Simulation summary

## Rb<sub>2</sub>VO(P<sub>2</sub>O<sub>7</sub>) [P2<sub>1</sub>2<sub>1</sub>2<sub>1</sub>]
HSE06 results
maximum absolute local magnetic moment on V (atomic-sphere integration): 0.70 Bohr magnetons